Relaxed structures from a DFT study of these cases:
- an As vacancy with added 2 F near the interface of Al2O3 on As-terminated GaAs(001)
- an As vacancy near the interface of Al2O3 on As-terminated GaAs(001)

They can include metastable forms and reference structures, such as a clean host or a free molecule. Learned potentials proposed many of the starting structures, and made any amorphous part.

A periodic cell (Al56As55F2Ga48H4O78, charge +1), relaxed in r2SCAN:
243
Lattice="11.3358 0 0 0 11.3358 0 -0.0883 -0.3394 31.3893" pbc="T T T"
As 9.635 3.461 0.059
As 3.653 3.517 0.276
As 1.147 6.53 0.281
As 7.56 7.309 0.302
As 0.891 0.403 0.39
H 0.083 5.477 0.542
As 10.355 10.017 0.569
As 4.878 10.148 0.75
As 6.59 0.584 0.925
Ga 8.608 5.291 1.391
Ga 11.194 2.526 1.619
Ga 5.414 2.682 1.745
Ga 2.738 5.276 1.692
Ga 0.074 8.078 1.815
Ga 5.933 8.182 1.879
Ga 2.788 11.027 1.886
Ga 8.611 10.945 2.082
As 7.11 3.978 2.993
As 4.275 6.742 3.046
As 9.877 6.688 3.115
As 1.352 3.858 3.153
As 4.164 1.173 3.278
As 9.975 1.17 3.291
As 1.48 9.492 3.25
As 7.182 9.543 3.451
Ga 5.694 5.331 4.481
Ga 11.312 5.312 4.546
Ga 8.455 2.587 4.561
Ga 2.913 8.082 4.605
Ga 0.047 10.984 4.62
Ga 5.648 11.049 4.649
Ga 2.759 2.556 4.668
Ga 8.598 8.055 4.704
As 7.102 1.128 6.01
As 9.9 3.942 6.014
As 4.281 3.954 5.986
As 1.437 6.7 5.99
As 7.079 6.688 6.023
As 4.261 9.572 6.022
As 9.985 9.562 6.043
As 1.424 1.067 6.061
Ga -0.011 2.503 7.41
Ga 5.681 2.527 7.413
Ga 2.864 5.331 7.418
Ga 0.072 8.154 7.425
Ga 5.701 8.163 7.404
Ga 8.535 11.011 7.404
Ga 8.505 5.323 7.453
Ga 2.859 10.992 7.452
As 4.291 1.092 8.841
As 9.946 1.087 8.843
As 1.441 3.902 8.822
As 4.282 6.76 8.824
As 9.948 6.763 8.827
As 7.112 9.587 8.818
As 7.102 3.903 8.864
As 1.455 9.569 8.867
Ga 2.866 2.503 10.246
Ga 0.032 5.34 10.211
Ga 5.683 5.338 10.231
Ga 8.531 8.181 10.233
Ga 5.71 11.002 10.243
Ga 8.549 2.507 10.256
Ga 2.891 8.162 10.251
Ga 0.037 11.008 10.252
As 1.477 6.721 11.639
As 7.115 6.736 11.65
As 1.481 1.072 11.669
As 7.152 1.072 11.658
As 4.27 3.956 11.667
As 9.954 3.968 11.658
As 4.288 9.584 11.671
As 9.932 9.596 11.658
Ga 5.742 2.536 12.994
Ga 0.077 2.557 13.002
Ga 5.681 8.118 13.037
Ga 0.049 8.152 12.976
Ga 2.838 5.329 13.132
Ga 8.537 5.377 13.101
Ga 2.9 10.997 13.116
Ga 8.552 11.015 13.116
As 4.394 1.133 14.426
As 10.005 1.196 14.42
As 1.387 9.547 14.449
As 1.466 3.856 14.541
As 7.161 3.883 14.518
As 10.054 6.76 14.478
As 7.043 9.535 14.483
As 4.239 6.833 14.573
Ga 5.332 4.971 15.646
Ga 8.857 8.488 15.699
Ga 0.174 -0.139 15.801
Ga 2.949 2.424 15.916
Ga 5.772 11.078 15.913
Ga 8.595 2.469 15.998
Ga 0.047 5.245 15.975
Ga 2.68 8.169 16.022
As 9.564 10.351 17.148
As 3.751 10.214 17.158
As 1.934 0.648 17.338
F 8.698 7.228 17.308
As 7.606 0.605 17.396
H 5.377 2.831 17.518
As 10.034 3.775 17.458
As 4.259 3.879 17.46
As 1.446 6.59 17.48
H 0.35 7.625 17.694
Al 8.934 5.749 18.161
F 7.157 5.872 18.613
Al 9.94 9.881 19.504
Al 4.181 10.336 19.556
O 9.545 6.105 19.754
O 10.843 8.354 19.934
O 5.296 0.408 20.063
O 8.296 10.137 20.14
O 4.963 8.968 20.235
O 2.475 10.456 20.166
O 2.637 2.016 20.341
Al 6.966 6.209 20.34
O 2.282 7.581 20.268
Al 7.172 0.154 20.389
Al 1.19 9.115 20.396
O -0.021 10.69 20.411
Al 1.384 0.624 20.484
O 5.181 6.185 20.507
O 8.103 1.708 20.579
O 0.156 2.006 20.6
O 5.361 3.265 20.56
O 0.253 4.695 20.63
Al 4.351 1.813 20.665
O 2.752 4.691 20.743
Al 1.513 5.976 20.681
Al 4.068 7.599 20.688
O 7.759 4.702 20.874
O 7.788 7.634 20.905
Al 1.428 3.328 20.956
Al 9.785 4.809 21.01
Al 9.633 7.473 21.02
Al 7.079 3.123 21.062
Al 4.449 4.714 21.231
Al 9.888 1.695 21.299
Al 7.781 9.202 21.851
O 9.576 3.285 22.086
O 9.563 8.972 22.143
O 9.816 6.116 22.235
O 1.016 9.087 22.163
O 7.158 10.923 22.169
O 1.634 0.635 22.341
O 4.333 1.594 22.429
O 3.773 7.664 22.439
Al 10.898 10.183 22.42
O 10.046 0.435 22.494
O 1.322 6.386 22.457
O 6.9 2.771 22.792
O 1.411 3.466 22.889
O 4.741 4.737 22.895
Al 2.078 7.929 22.97
Al 3.249 0.324 23.063
O 3.965 10.172 23.102
O 6.646 8.529 23.184
Al 4.895 8.781 23.256
Al 8.513 3.034 23.511
Al 1.287 1.846 23.638
Al 5.416 2.287 23.643
Al 1.282 5.107 23.681
Al 7.527 0.164 23.816
Al 9.521 5.94 23.944
O 11.197 10.385 24.205
O 8.603 1.522 24.33
O 8.473 4.515 24.399
O 5.993 0.77 24.479
O 2.681 1.122 24.541
O 8.712 7.389 24.468
Al 4.558 5.047 24.609
O 2.694 5.596 24.628
O 8.665 10.387 24.621
Al 10.025 0.411 24.654
O 11.249 1.833 24.68
O 11.082 5.377 24.666
O 2.022 8.465 24.654
Al 6.69 7.654 24.844
O 4.878 3.276 24.945
O 4.903 8.222 24.942
O 6.264 5.924 25.072
Al 9.081 8.852 25.39
Al 0.751 9.501 25.388
Al 3.454 8.955 25.793
Al 7.481 4.902 25.878
Al 5.59 0.249 26.132
O 4.199 10.537 26.067
Al 2.816 0.516 26.232
O 7.529 8.501 26.291
O 10.705 8.731 26.294
Al 2.694 6.001 26.402
O 1.842 10.342 26.408
Al -0.038 1.985 26.478
O 4.119 5.007 26.497
Al 10.808 5.113 26.487
O 10.278 0.507 26.56
O 8.99 5.628 26.638
Al 4.703 3.354 26.733
O 4.459 1.481 26.872
O 1.7 1.873 26.853
O 7.005 -0.012 27.014
O 10.587 3.476 27.012
O 6.533 3.803 26.963
O 1.101 5.602 27.005
O 3.134 7.656 26.97
Al 7.681 8.399 28.018
Al 11.105 8.676 28.117
Al 10.316 0.298 28.332
O 3.736 3.134 28.44
Al 8.828 5.657 28.424
O 7.404 6.726 28.502
Al 1.741 2.364 28.597
O 9.389 8.594 28.626
Al 6.945 0.122 28.729
O 11.197 1.767 28.729
Al 6.798 3.561 28.742
O 10.532 5.508 28.747
O 1.027 7.617 28.703
O 0.183 10.326 28.695
Al 4.438 1.385 28.783
Al 2.948 7.698 28.765
O 8.46 4.02 28.895
Al 1.028 5.736 28.933
O 5.137 -0.248 29.036
O 6.229 1.921 29.021
O 2.656 0.873 29.087
Al 10.538 3.542 29.09
O 2.899 5.888 29.08
O 8.801 -0.011 29.186
O 1.062 3.888 29.178
O 4.834 7.773 29.298
O 7.092 9.509 29.281
O 5.648 4.849 29.4
O 2.942 9.415 29.391
Al 3.892 4.485 29.636
Al 1.748 10.726 29.568
Al 6.095 6.555 29.749
Al 4.758 9.526 29.752
Al 8.793 9.683 30.002
H 6.882 0.414 30.86

A periodic cell (Al56As55F2Ga48H4O78, charge -1), relaxed in r2SCAN:
243
Lattice="11.3358 0 0 0 11.3358 0 -0.0883 -0.3394 31.3893" pbc="T T T"
As 9.638 3.481 0.064
As 3.648 3.549 0.276
As 1.147 6.555 0.28
As 7.541 7.309 0.31
As 0.88 0.404 0.386
H 0.08 5.498 0.516
As 10.332 10.025 0.557
As 4.866 10.15 0.74
As 6.574 0.591 0.925
Ga 8.591 5.292 1.409
Ga 11.179 2.531 1.636
Ga 2.721 5.289 1.707
Ga 5.395 2.689 1.756
Ga 0.057 8.079 1.825
Ga 5.914 8.183 1.888
Ga 2.773 11.024 1.89
Ga 8.592 10.949 2.087
As 7.094 3.976 3.012
As 4.258 6.746 3.069
As 9.861 6.688 3.13
As 1.338 3.861 3.169
As 4.146 1.172 3.287
As 9.959 1.167 3.306
As 1.464 9.493 3.262
As 7.166 9.544 3.461
Ga 5.677 5.33 4.511
Ga 8.437 2.582 4.592
Ga 11.294 5.309 4.576
Ga 2.892 8.083 4.636
Ga 0.031 10.981 4.647
Ga 2.742 2.552 4.693
Ga 8.579 8.054 4.728
Ga 5.631 11.047 4.675
As 7.08 1.125 6.041
As 4.262 3.949 6.011
As 9.883 3.936 6.045
As 1.419 6.695 6.02
As 1.41 1.06 6.088
As 7.066 6.683 6.05
As 4.246 9.568 6.051
As 9.971 9.554 6.067
Ga 5.686 8.154 7.448
Ga 8.517 11 7.44
Ga 5.657 2.525 7.461
Ga 11.308 2.491 7.455
Ga 2.845 5.321 7.463
Ga 8.487 5.315 7.501
Ga 0.051 8.143 7.473
Ga 2.842 10.984 7.5
As 4.271 1.085 8.887
As 9.924 1.071 8.878
As 1.423 3.887 8.862
As 7.078 3.899 8.909
As 4.269 6.746 8.861
As 9.93 6.75 8.875
As 1.439 9.554 8.909
As 7.105 9.574 8.853
Ga 2.84 2.488 10.318
Ga 8.521 2.487 10.309
Ga 0.012 5.317 10.275
Ga 5.663 5.335 10.309
Ga 2.882 8.146 10.31
Ga 8.512 8.167 10.304
Ga 0.008 10.986 10.309
Ga 5.707 10.994 10.293
As 1.427 1.059 11.72
As 7.142 1.051 11.718
As 4.251 3.937 11.727
As 9.91 3.948 11.702
As 1.475 6.687 11.682
As 7.084 6.747 11.725
As 4.292 9.578 11.703
As 9.916 9.575 11.725
Ga 0.047 8.109 13.035
Ga 0.001 2.531 13.088
Ga 5.728 2.515 13.074
Ga 2.884 10.981 13.142
Ga 2.824 5.308 13.229
Ga 8.491 5.348 13.177
Ga 5.673 8.156 13.153
Ga 8.54 11.001 13.215
As 4.33 1.124 14.465
As 10.008 1.127 14.546
As 10.062 6.694 14.52
As 1.45 9.476 14.466
As 1.459 3.777 14.588
As 7.107 3.872 14.6
As 4.267 6.783 14.645
As 7.078 9.53 14.614
Ga 5.229 4.874 15.842
Ga 8.979 8.478 15.782
Ga 0.232 11.041 15.877
Ga 0.053 5.153 16.031
Ga 5.684 11.086 15.957
Ga 8.513 2.415 16.075
Ga 3.005 2.454 16.08
Ga 2.686 8.073 16.091
As 9.686 10.294 17.14
As 3.731 10.135 17.2
F 8.57 7.164 17.263
As 1.949 0.598 17.387
As 7.056 1.011 17.548
As 9.983 3.726 17.51
As 3.981 4.041 17.591
As 1.327 6.573 17.579
H 0.218 7.626 17.618
H 5.967 2.085 17.722
Al 8.896 5.723 18.14
F 7.122 5.839 18.634
Al 10.029 9.824 19.42
Al 4.219 10.298 19.579
O 9.52 6.13 19.722
O 10.927 8.311 19.991
O 5.289 0.374 20.052
O 8.374 10.127 20.092
Al 7.228 0.161 20.223
O 2.526 10.454 20.193
O 2.645 2.041 20.292
O 2.37 7.618 20.272
O 5.02 8.962 20.323
Al 1.415 0.627 20.402
Al 7.013 6.203 20.35
Al 1.249 9.12 20.404
O 0.015 10.67 20.415
O 8.174 1.708 20.535
O 5.407 3.248 20.514
Al 1.521 6.005 20.511
Al 4.366 1.812 20.558
O 0.178 2.003 20.556
O 0.266 4.698 20.567
O 5.232 6.162 20.589
O 2.769 4.717 20.718
Al 4.123 7.578 20.724
Al 1.443 3.341 20.89
O 7.8 4.69 20.867
O 7.807 7.641 20.914
Al 7.123 3.102 20.986
Al 9.808 4.808 20.951
Al 9.658 7.482 21.014
Al 4.466 4.659 21.183
Al 9.92 1.698 21.259
Al 7.811 9.247 21.795
O 9.629 3.292 22.058
O 9.583 8.98 22.144
O 7.184 10.955 22.083
O 9.838 6.108 22.199
O 1.063 9.102 22.172
O 1.656 0.644 22.291
O 4.334 1.614 22.346
O 1.333 6.393 22.367
Al 10.931 10.191 22.359
O 10.084 0.455 22.483
O 3.818 7.628 22.478
O 6.938 2.782 22.723
O 1.42 3.476 22.83
O 4.742 4.468 22.879
Al 2.1 7.908 22.936
Al 3.278 0.353 23.008
O 3.924 10.167 23.143
O 6.667 8.573 23.168
Al 4.916 8.814 23.233
Al 8.531 3.057 23.449
Al 5.364 2.477 23.507
Al 1.299 1.855 23.56
Al 1.287 5.119 23.581
Al 7.495 0.231 23.729
Al 9.532 5.953 23.897
O 11.186 10.376 24.169
O 8.611 1.555 24.284
O 5.97 0.861 24.392
O 8.481 4.531 24.362
O 8.723 7.396 24.443
Al 10.021 0.427 24.545
O 2.692 1.161 24.492
O 11.264 1.844 24.612
Al 4.551 5.026 24.578
O 11.1 5.386 24.613
O 2.71 5.593 24.554
O 2.019 8.419 24.638
O 8.636 10.431 24.565
Al 6.697 7.682 24.808
O 4.925 8.258 24.932
O 4.916 3.289 24.973
O 6.257 5.934 25.005
Al 9.087 8.897 25.317
Al 0.759 9.493 25.33
Al 3.459 9 25.749
Al 7.482 4.918 25.829
Al 5.594 0.327 26.038
O 4.218 10.582 26.032
Al 2.827 0.535 26.171
Al 2.687 6.049 26.323
O 7.554 8.52 26.259
O 10.707 8.754 26.257
O 1.868 10.338 26.335
Al -0.029 2.002 26.386
Al 10.823 5.116 26.419
O 10.289 0.541 26.518
O 4.097 5.037 26.468
O 9.003 5.626 26.607
Al 4.703 3.39 26.734
O 1.69 1.862 26.834
O 4.452 1.514 26.854
O 3.145 7.686 26.937
O 6.983 0.045 26.963
O 10.623 3.487 26.972
O 6.538 3.86 26.959
O 1.103 5.636 26.959
Al 7.709 8.415 27.982
Al 11.117 8.707 28.069
Al 10.326 0.338 28.284
O 3.75 3.163 28.43
Al 8.843 5.66 28.389
O 7.43 6.745 28.49
Al 1.714 2.366 28.573
O 9.409 8.623 28.601
Al 6.942 0.147 28.675
Al 4.438 1.403 28.748
Al 6.806 3.585 28.727
O 10.54 5.518 28.747
O 1.03 7.639 28.667
Al 2.955 7.718 28.728
O 0.194 10.359 28.656
O 11.194 1.793 28.756
O 8.476 4.026 28.879
Al 1.035 5.757 28.888
O 5.142 -0.225 29.03
O 6.232 1.945 28.997
O 8.806 0.026 29.135
O 2.655 0.9 29.084
Al 10.548 3.563 29.09
O 1.075 3.912 29.148
O 2.9 5.917 29.076
O 7.113 9.535 29.237
O 4.845 7.798 29.273
O 5.654 4.875 29.39
O 2.941 9.435 29.367
Al 3.893 4.51 29.627
Al 1.747 10.749 29.555
Al 6.108 6.58 29.731
Al 4.754 9.548 29.735
Al 8.81 9.729 29.954
H 6.875 0.415 30.86

A periodic cell (Al56As55F2Ga48H4O78, net moment 1 μB), relaxed in r2SCAN:
243
Lattice="11.3358 0 0 0 11.3358 0 -0.0883 -0.3394 31.3893" pbc="T T T"
As 9.63 3.47 0.043
As 3.646 3.533 0.257
As 1.136 6.543 0.269
As 7.547 7.313 0.308
As 0.889 0.417 0.374
H 0.068 5.488 0.505
As 10.341 10.035 0.56
As 4.861 10.16 0.742
As 6.572 0.595 0.92
Ga 8.586 5.288 1.391
Ga 11.174 2.526 1.614
Ga 5.389 2.688 1.747
Ga 2.716 5.278 1.686
Ga 0.049 8.083 1.809
Ga 5.909 8.188 1.876
Ga 2.764 11.034 1.884
Ga 8.588 10.951 2.079
As 7.081 3.984 2.996
As 4.245 6.75 3.041
As 1.324 3.862 3.146
As 9.851 6.691 3.111
As 1.452 9.498 3.247
As 4.133 1.18 3.279
As 9.946 1.177 3.29
As 7.153 9.55 3.448
Ga 5.658 5.34 4.487
Ga 8.419 2.588 4.569
Ga 11.281 5.309 4.551
Ga 2.879 8.084 4.611
Ga 0.011 10.985 4.625
Ga 2.72 2.558 4.675
Ga 8.563 8.056 4.707
Ga 5.614 11.053 4.656
As 7.058 1.136 6.018
As 9.86 3.943 6.02
As 4.234 3.966 5.986
As 1.403 6.698 5.991
As 7.038 6.696 6.029
As 4.223 9.576 6.028
As 9.947 9.562 6.046
As 1.38 1.07 6.068
Ga 5.626 2.541 7.42
Ga 11.271 2.495 7.431
Ga 2.817 5.333 7.443
Ga 0.029 8.142 7.431
Ga 5.659 8.169 7.427
Ga 8.487 11.009 7.413
Ga 8.457 5.322 7.466
Ga 2.811 10.99 7.466
As 4.237 1.104 8.841
As 1.38 3.902 8.837
As 4.234 6.768 8.846
As 9.901 6.759 8.833
As 7.073 9.593 8.836
As 9.881 1.079 8.861
As 7.04 3.914 8.873
As 1.402 9.558 8.869
Ga 11.291 5.322 10.244
Ga 2.797 2.494 10.265
Ga 8.459 2.495 10.276
Ga 5.643 5.363 10.27
Ga 2.834 8.168 10.285
Ga 8.498 8.179 10.258
Ga 5.667 11.033 10.251
Ga 11.295 10.967 10.264
As 1.386 1.044 11.655
As 7.094 1.065 11.712
As 4.215 3.952 11.664
As 9.84 3.954 11.675
As 1.389 6.724 11.65
As 7.085 6.764 11.685
As 4.244 9.628 11.661
As 9.871 9.582 11.714
Ga 5.668 2.544 13.033
Ga 11.236 2.455 12.985
Ga 5.725 8.268 13.041
Ga 2.756 5.315 13.106
Ga 11.285 8.102 13.061
Ga 2.829 11.012 13.117
Ga 8.474 5.382 13.182
Ga 8.48 10.978 13.214
As 1.331 3.776 14.42
As 4.246 6.882 14.412
As 1.38 9.512 14.448
As 9.948 1.102 14.531
As 4.267 1.182 14.457
As 7.057 3.882 14.589
As 9.924 6.775 14.599
As 7.051 9.538 14.635
Ga 5.211 5.061 15.631
Ga 2.77 2.459 15.941
Ga 11.194 5.09 15.853
Ga 2.828 8.215 15.934
Ga 0.119 10.989 15.917
Ga 5.659 11.125 15.907
Ga 8.494 2.413 16.065
Ga 8.55 8.2 16.186
As 1.906 6.088 16.971
As 9.564 10.218 17.145
As 3.721 10.215 17.203
As 1.881 0.613 17.398
As 9.999 3.707 17.445
As 3.695 4.359 17.367
As 7.007 1.056 17.538
H 5.912 2.151 17.677
F 6.303 8.328 18.144
H 1.493 6.312 18.408
F 7.116 6.05 18.632
Al 8.642 5.196 18.735
Al 10.017 9.888 19.42
Al 6.394 7.473 19.596
Al 4.242 10.316 19.581
O 9.74 6.11 19.725
O 10.875 8.368 19.957
O 5.309 0.377 20.124
O 8.396 10.189 20.136
O 2.207 7.536 20.244
O 2.546 10.376 20.212
Al 7.24 0.16 20.33
O 2.717 2.021 20.318
O 8.237 4.298 20.27
O 5.068 6.354 20.293
O 5.035 8.883 20.271
Al 1.165 9.11 20.415
O 0.037 10.69 20.439
Al 1.456 0.603 20.456
O 5.467 3.321 20.494
O 8.223 1.627 20.627
Al 4.433 1.866 20.636
O 0.241 1.998 20.638
O 0.356 4.661 20.67
Al 3.922 7.626 20.723
O 7.746 7.771 20.713
O 2.839 4.717 20.793
Al 1.551 5.949 20.82
Al 7.215 3.087 20.914
Al 9.579 7.442 20.918
Al 1.535 3.303 20.978
Al 9.906 4.766 21.001
Al 4.599 4.835 21.129
Al 9.97 1.677 21.329
Al 7.847 9.238 21.812
O 7.185 10.921 22.149
O 9.71 3.27 22.153
O 9.737 6.087 22.202
O 9.578 8.916 22.151
O 1.04 9.078 22.194
O 1.741 0.647 22.324
O 4.401 1.688 22.406
Al 10.9 10.134 22.417
O 10.112 0.415 22.536
O 1.317 6.402 22.54
O 3.727 7.742 22.461
O 6.979 2.891 22.691
O 4.846 4.936 22.815
O 1.494 3.47 22.92
Al 3.36 0.375 23.042
Al 2.059 7.951 23.056
O 6.709 8.509 23.136
O 4.146 10.253 23.054
Al 4.966 8.8 23.212
Al 8.572 3.051 23.487
Al 1.346 1.833 23.621
Al 5.524 2.349 23.582
Al 1.323 5.089 23.729
Al 7.554 0.162 23.786
Al 9.546 5.939 23.922
O 11.204 10.344 24.214
O 8.616 1.531 24.292
O 6.032 0.822 24.443
O 8.514 4.513 24.41
O 2.748 1.138 24.527
Al 4.635 5.118 24.547
O 8.764 7.396 24.474
Al 10.057 0.419 24.591
O 2.745 5.644 24.627
O 8.684 10.396 24.606
O -0.04 1.823 24.654
O 11.107 5.382 24.671
O 2.088 8.565 24.711
Al 6.791 7.658 24.795
O 4.953 3.345 24.868
O 4.984 8.225 24.901
O 6.324 5.949 25.068
Al 9.142 8.875 25.377
Al 0.79 9.579 25.448
Al 3.579 8.913 25.771
Al 7.522 4.909 25.87
O 4.184 10.543 26.046
Al 5.587 0.263 26.077
Al 2.817 0.569 26.226
O 7.58 8.519 26.272
O 10.746 8.747 26.314
Al -0.018 2.003 26.445
Al 2.743 5.998 26.412
O 10.285 0.536 26.534
O 4.176 5.025 26.471
Al 10.827 5.133 26.496
O 1.757 10.511 26.491
O 9.011 5.65 26.639
Al 4.749 3.375 26.673
O 4.478 1.508 26.824
O 1.726 1.969 26.817
O 6.566 3.804 26.941
O 6.987 -0.013 26.977
O 10.599 3.489 27
O 1.137 5.608 26.993
O 3.191 7.664 26.966
Al 7.703 8.413 27.999
Al 11.117 8.685 28.128
Al 10.329 0.319 28.301
O 3.767 3.153 28.413
Al 8.844 5.681 28.42
O 7.416 6.746 28.496
Al 1.758 2.396 28.569
O 9.402 8.595 28.631
Al 6.951 0.132 28.691
Al 4.455 1.409 28.749
O 11.223 1.778 28.713
Al 6.816 3.575 28.724
O 10.555 5.529 28.719
O 1.055 7.63 28.689
O 0.166 10.335 28.716
Al 2.97 7.716 28.76
O 8.476 4.042 28.884
Al 1.051 5.75 28.926
O 5.142 -0.228 29.014
O 2.668 0.898 29.042
O 6.248 1.932 28.991
O 8.805 0.013 29.146
Al 10.553 3.55 29.073
O 2.923 5.9 29.059
O 1.075 3.908 29.172
O 4.843 7.796 29.297
O 7.107 9.532 29.255
O 5.67 4.864 29.384
O 2.948 9.438 29.371
Al 1.754 10.755 29.531
Al 3.917 4.493 29.617
Al 6.107 6.573 29.743
Al 4.759 9.553 29.745
Al 8.805 9.717 29.978
H 6.862 0.427 30.853

A periodic cell (Al56As55F2Ga48H4O78, charge -2, net moment 1 μB), relaxed in r2SCAN:
243
Lattice="11.3358 0 0 0 11.3358 0 -0.0883 -0.3394 31.3893" pbc="T T T"
As 9.664 3.436 0.049
As 3.684 3.55 0.248
As 1.152 6.552 0.264
As 7.523 7.216 0.294
As 1.135 0.516 0.397
H 0.093 5.488 0.499
As 10.277 10.044 0.487
As 4.927 10.13 0.729
As 6.613 0.585 0.914
Ga 8.599 5.236 1.385
Ga 11.281 2.467 1.547
Ga 5.435 2.676 1.73
Ga 2.743 5.284 1.68
Ga 0 8.139 1.727
Ga 5.95 8.159 1.867
Ga 2.886 11.067 1.87
Ga 8.622 10.902 2.039
As 7.13 3.944 3.013
As 1.372 3.838 3.136
As 4.286 6.732 3.051
As 9.898 6.67 3.088
As 10.003 1.143 3.248
As 1.504 9.495 3.18
As 4.233 1.17 3.308
As 7.197 9.52 3.447
Ga -0.003 5.293 4.529
Ga 5.711 5.317 4.486
Ga 8.501 2.541 4.556
Ga 2.904 8.085 4.581
Ga 0.078 10.963 4.58
Ga 2.782 2.541 4.666
Ga 8.624 8.028 4.691
Ga 5.691 11.025 4.673
As 7.147 1.1 6.032
As 4.303 3.935 5.997
As 9.931 3.913 6.016
As 1.466 6.673 5.984
As 7.11 6.664 6.033
As 4.279 9.544 6.027
As 10.025 9.534 6.031
As 1.447 1.037 6.058
Ga 0.012 2.465 7.424
Ga 5.708 2.506 7.425
Ga 2.89 5.311 7.439
Ga 0.101 8.114 7.424
Ga 5.732 8.141 7.421
Ga 8.576 10.971 7.416
Ga 8.532 5.283 7.469
Ga 2.881 10.963 7.465
As 1.464 3.866 8.838
As 9.98 6.728 8.838
As 7.158 9.556 8.842
As 9.973 1.04 8.869
As 4.323 1.063 8.852
As 7.131 3.862 8.893
As 4.326 6.729 8.851
As 1.484 9.52 8.878
Ga 0.041 5.286 10.242
Ga 8.552 2.434 10.305
Ga 2.886 2.458 10.269
Ga 5.741 5.324 10.28
Ga 2.94 8.136 10.287
Ga 8.584 8.145 10.274
Ga 0.045 10.928 10.277
Ga 5.762 10.995 10.269
As 1.498 6.682 11.638
As 1.483 0.998 11.662
As 4.323 3.898 11.674
As 9.934 3.917 11.683
As 7.176 6.73 11.702
As 9.96 9.547 11.739
As 4.355 9.581 11.686
As 7.209 0.982 11.763
Ga -0.01 2.404 12.986
Ga 0.079 8.072 13.044
Ga 5.78 2.486 13.05
Ga 2.865 5.276 13.1
Ga 5.851 8.242 13.098
Ga 2.936 10.971 13.129
Ga 8.584 5.36 13.194
Ga 8.569 10.873 13.327
As 1.472 3.701 14.393
As 4.334 6.848 14.421
As 4.408 1.095 14.477
As 1.483 9.481 14.46
As 10.038 1.087 14.562
As 7.159 3.858 14.595
As 10.092 6.736 14.569
As 7.212 9.351 14.796
Ga 5.304 5.024 15.632
Ga -0.001 5 15.811
Ga 2.903 2.398 15.927
Ga 0.217 10.973 15.923
Ga 2.926 8.185 15.963
Ga 5.782 11.017 15.956
Ga 8.607 2.438 16.112
Ga 8.887 7.921 16.445
As 2.018 6.036 16.959
As 9.66 10.151 17.111
As 3.8 10.17 17.272
As 1.975 0.601 17.383
As 3.801 4.306 17.364
As 7.081 1.05 17.54
As 10.063 3.8 17.495
H 5.979 2.133 17.64
Al 8.942 5.9 18.073
H 1.6 6.242 18.397
F 6.022 8.099 18.395
F 7.174 5.836 18.548
Al 9.977 9.937 19.426
O 9.66 6.185 19.648
Al 6.526 7.075 19.626
Al 4.183 10.364 19.695
O 10.852 8.409 19.946
O 5.251 0.456 20.109
O 8.331 10.24 20.094
O 2.166 7.583 20.239
O 2.456 10.47 20.224
Al 7.194 0.239 20.305
O 2.621 2.07 20.35
O 5.03 6.349 20.338
Al 1.124 9.16 20.426
Al 1.37 0.658 20.508
O 5.35 3.345 20.53
O -0.033 10.735 20.46
O 8.147 1.728 20.61
O 0.154 2.037 20.623
O 0.248 4.724 20.643
O 4.88 9.065 20.633
Al 4.338 1.897 20.665
O 7.991 4.556 20.665
Al 3.894 7.655 20.738
O 7.737 7.766 20.688
O 2.743 4.766 20.791
Al 1.455 6.004 20.823
Al 9.718 4.837 20.915
Al 9.562 7.488 20.906
Al 7.107 3.181 20.976
Al 1.416 3.364 20.973
Al 4.496 4.839 21.164
Al 9.888 1.742 21.344
Al 7.772 9.274 21.742
O 9.51 8.98 22.106
O 7.127 10.969 22.116
O 9.682 3.301 22.185
O 9.76 6.164 22.157
O 0.979 9.122 22.201
O 1.629 0.687 22.362
O 4.308 1.66 22.427
Al 10.829 10.186 22.415
O 10.024 0.458 22.534
O 1.247 6.447 22.546
O 3.647 7.689 22.483
O 6.882 2.833 22.738
O 4.751 4.937 22.838
O 1.411 3.509 22.919
Al 3.24 0.385 23.081
Al 2 7.992 23.067
O 6.657 8.543 23.067
Al 4.903 8.841 23.066
O 3.941 10.225 23.176
Al 8.496 3.08 23.473
Al 5.434 2.313 23.611
Al 1.263 1.889 23.655
Al 1.256 5.129 23.722
Al 7.495 0.194 23.764
Al 9.496 5.968 23.858
O 11.115 10.368 24.214
O 8.542 1.564 24.312
O 5.949 0.78 24.445
O 8.453 4.559 24.382
O 8.713 7.42 24.433
Al 9.975 0.451 24.616
O 2.671 1.19 24.552
Al 4.566 5.128 24.56
O 2.672 5.654 24.644
O 8.609 10.422 24.599
O 11.217 1.845 24.688
O 11.039 5.408 24.652
Al 6.722 7.691 24.729
O 2.007 8.592 24.73
O 4.952 8.268 24.811
O 4.878 3.346 24.872
O 6.261 5.98 25.05
Al 9.082 8.894 25.354
Al 0.716 9.621 25.454
Al 3.561 8.904 25.698
Al 7.476 4.957 25.849
Al 5.503 0.234 26.079
O 4.076 10.54 26.094
O 7.515 8.522 26.234
Al 2.732 0.611 26.257
O 10.677 8.775 26.317
Al 2.683 6.008 26.427
Al 11.242 2.016 26.487
O 4.125 5.039 26.468
Al 10.766 5.149 26.458
O 1.601 10.624 26.492
O 10.19 0.555 26.561
O 8.97 5.679 26.64
Al 4.703 3.387 26.669
O 4.433 1.519 26.816
O 1.664 2.051 26.803
O 6.532 3.83 26.911
O 3.163 7.683 26.935
O 6.908 -0.039 26.971
O 10.532 3.521 27.012
O 1.062 5.635 26.989
Al 7.636 8.415 27.958
Al 11.053 8.712 28.14
Al 10.266 0.312 28.33
O 3.728 3.171 28.401
Al 8.804 5.705 28.425
O 7.36 6.75 28.476
Al 1.712 2.419 28.556
O 9.324 8.607 28.609
Al 6.901 0.15 28.679
Al 4.416 1.43 28.733
O 11.168 1.789 28.692
Al 6.784 3.594 28.69
O 1.013 7.658 28.677
Al 2.937 7.741 28.735
O 10.503 5.554 28.771
O 0.125 10.349 28.753
O 2.635 0.906 28.943
O 8.437 4.061 28.889
Al 0.998 5.774 28.925
O 5.106 -0.19 29.047
O 6.219 1.954 28.957
O 2.877 5.912 29.004
O 8.725 -0.018 29.146
Al 10.504 3.578 29.075
O 1.031 3.925 29.167
O 6.989 9.5 29.223
O 5.627 4.868 29.334
O 4.799 7.779 29.291
O 2.946 9.455 29.355
Al 1.749 10.777 29.527
Al 3.88 4.517 29.593
Al 6.065 6.561 29.734
Al 4.784 9.546 29.72
Al 8.684 9.669 30.006
H 6.915 0.428 30.852
